First-principles data

Q: What does RPBE give for Ge diffusion along the Σ5(210)[001] STGB in fcc Rh (remark: the same calculation in r2SCAN missed its lab check)?
A: The segregation energy relative to the most stable site in bulk Rh (negative = favourable) is -0.77 eV.